DFT results

BeB2C2 [Pmmn], at 300 K; r²SCAN; lattice thermal conductivity κL in the a direction 160 W m-1 K-1; lattice thermal conductivity along the b axis 43 W m-1 K-1; κph ∥ c 160 W m-1 K-1
FeAl3 (iron trialuminide) [P42/mnm], at 600 kelvin; r²SCAN; lattice contribution to the thermal conductivity 4.3 W m-1 K-1; kL (no isotope scattering) 4.4 W m-1 K-1; κ_lat (grain size 100 nm) 3.4 W m-1 K-1; phonon thermal diffusivity Dph 1.7 mm²/s; isochoric volumetric heat capacity 2.61 MJ/(m³ K); heat-capacity-weighted anharmonic phonon linewidth as a percentage of frequency 2.7
PdGeS3 [C2/m], at 600 kelvin; r2SCAN+rVV10; lattice thermal conductivity κL in the a direction 0.74 W m-1 K-1; lattice thermal conductivity along the b axis 20 W m-1 K-1; κph ∥ c 0.95 W m-1 K-1
Ga2Te5 (digallium pentatelluride) [I4/m], at 300 kelvin; r2SCAN+rVV10; lattice contribution to the thermal conductivity 3.1 W m-1 K-1; kL (no isotope scattering) 3.2 W m-1 K-1; κ_lat (grain size 100 nm) 1.9 W m-1 K-1; phonon thermal diffusivity Dph 2.4 mm²/s; isochoric volumetric heat capacity 1.28 MJ/(m³ K); heat-capacity-weighted anharmonic phonon linewidth as a percentage of frequency 1.2
In2MnSe2S2 [C2], at 600 kelvin; r2SCAN+rVV10; lattice contribution to the thermal conductivity 2.2 W m-1 K-1; kL (no isotope scattering) 2.2 W m-1 K-1; κ_lat (grain size 100 nm) 1.5 W m-1 K-1; phonon thermal diffusivity Dph 1.4 mm²/s; isochoric volumetric heat capacity 1.56 MJ/(m³ K); heat-capacity-weighted anharmonic phonon linewidth as a percentage of frequency 3.4
FeCuLa2O6 [R-3], at 300 kelvin; r2SCAN+U; lattice contribution to the thermal conductivity 2.7 W m-1 K-1; kL (no isotope scattering) 2.7 W m-1 K-1; κ_lat (grain size 100 nm) 2.5 W m-1 K-1; phonon thermal diffusivity Dph 0.94 mm²/s; isochoric volumetric heat capacity 2.89 MJ/(m³ K); heat-capacity-weighted anharmonic phonon linewidth as a percentage of frequency 3.7
Ca2ZnO3 [Cmc21], at 600 K; r²SCAN; lattice thermal conductivity κL in the a direction 3.9 W m-1 K-1; lattice thermal conductivity along the b axis 4.3 W m-1 K-1; κph ∥ c 8.2 W m-1 K-1
WBa2N3 [P-1], at 600 kelvin; r²SCAN; lattice contribution to the thermal conductivity 1.4 W m-1 K-1; kL (no isotope scattering) 1.4 W m-1 K-1; κ_lat (grain size 100 nm) 1.2 W m-1 K-1; phonon thermal diffusivity Dph 0.73 mm²/s; isochoric volumetric heat capacity 1.98 MJ/(m³ K); heat-capacity-weighted anharmonic phonon linewidth as a percentage of frequency 5.1